First-principles data

SrLaNiO4 (I4mm)
functional: r2SCAN+U
magnetisation μ_0M: 0.13 T
Fermi-level spin polarization: 100 %

tetragonal dicalcium stannate (Ca2SnO4) (P42/ncm, #138)
functional: r2SCAN meta-GGA
valence-band separation E_v1 − E_v2: 0.00 eV

orthorhombic Ca6 Pd5 Pt1 (Cmmm, #65)
functional: r2SCAN meta-GGA
nearest-neighbour bond length d(Ca–Pt): 3.00 Å
nearest-neighbour bond length d(Ca–Pd): 3.01 Å

triclinic I2 La2 O4 Si1 (P-1, #2)
functional: r2SCAN+rVV10
single-crystal elastic constant C45: -0.3 GPa
single-crystal elastic constant C46: 0.6 GPa
single-crystal elastic constant C56: 1.0 GPa

rhombohedral Na4 Pu3 S8 V1 (R-3m, #166)
functional: r2SCAN meta-GGA
magnitude of the Pu spin magnetic moment with spin-orbit coupling: 4.37 Bohr magnetons
magnitude of the V spin magnetic moment with spin-orbit coupling: 2.38 Bohr magnetons
total spin mag. moment incl. SO coupling: 16.56 μB per formula unit

orthorhombic Cu2 Pd1 Pt1 (Cmmm, #65)
functional: r2SCAN meta-GGA
E_f: -0.14 eV per atom

triclinic C4H10Sb (P-1, #2)
functional: r2SCAN+rVV10
m_h at 2° to [100]: 0.093 mₑ
m*_h (8° off [011]): 2.0 mₑ
m*_h (18° off [01−1]): 44 mₑ

rhombohedral Au2 Ge1 Sb1 (R-3m, #166)
functional: r2SCAN meta-GGA
energy width ΔE of the hyperbolic window: 0.00 eV
mean ε2 over 800–2500 nm (interband only, no Drude term): 49

orthorhombic S4 V2 Zn1 (Ima2, #46)
functional: r2SCAN meta-GGA
VBM offset between the two spin channels: 0.58 eV
opposite-spin conduction band edge above the CBM: 0.01 eV

cubic As4 Ge3 (P-43m, #215)
functional: r2SCAN meta-GGA
band gap pressure coefficient: -47.9 meV/GPa
calculated band gap volume deformation potential: 2.66 eV
calculated volume deformation potential of the minimum direct band gap: 1.99 eV
hydrostatic bulk modulus: 55.5 GPa

orthorhombic Ag5 P1 Se4 Te2 (Amm2, #38)
functional: r2SCAN+rVV10
lightness in the CIE L*a*b* color space: 67
CIE a*: 1
CIE b*: 2
C*: 2

triclinic Fe4 Li8 O11 (P1, #1)
functional: r2SCAN+U
mean net atomic charge of Li from Bader analysis: 0.90 e
mean net atomic charge of Fe from Bader analysis: 1.86 e
mean net atomic charge of O from Bader analysis: -1.33 e

trigonal As2 Hf1 K2 O8 (P-3, #147)
functional: r2SCAN meta-GGA
Hf NQCC (absolute value): 144 MHz
maximum hafnium nuclear quadrupole resonance (NQR) frequency: 30.8 MHz
EFG V_zz (As): -6.30 ×10²¹ V/m²
η_Q(As): 0.00
As NQCC (absolute value): 47.4 MHz
maximum arsenic nuclear quadrupole resonance (NQR) frequency: 23.7 MHz

Sc5ZrN6 (C2/m)
functional: r2SCAN meta-GGA
Sc 3d PDOS at E_F (states/eV/Sc atom): 0.20
Zr 4d PDOS at E_F (states/eV/Zr atom): 0.26
N 2p PDOS at E_F (states/eV/N atom): 0.041

tetragonal Ba1 Nd2 O5 Pd1 (P4/mbm, #127)
functional: HSE06 hybrid DFT
remark: 4f levels left out
calculated band gap E_g: 4.10 eV

hexagonal Ag2 Mg3 Y3 Zn1 (P-62m, #189)
functional: r2SCAN meta-GGA
E_f: -0.29 eV per atom